DFT results

DFT-r2SCAN gives InB3O6 [Ibam] a formation enthalpy of -2.32 eV/atom.